Computed values

We ran r2SCAN+rVV10 on substitutional Cl on the Se site in orthorhombic Sb₂Se₃ (#62) (on the 4c site with 3 Sb neighbours at a mean 2.76 Å) and found that its distance from the Cl atom to its nearest neighbour, Sb (charge +1) is 2.77 Å, its displacement of the Cl atom from the lattice site (charge +1) is 0.15 Å, its distance from the Cl atom to its nearest neighbour, Sb (charge -1) is 2.71 Å and its displacement of the Cl atom from the lattice site (charge -1) is 0.14 Å.